First-principles data

GGA-PBE predicts that SnTeO4 (Cmmm) has a cell volume per atom of 13.6 A^3/atom.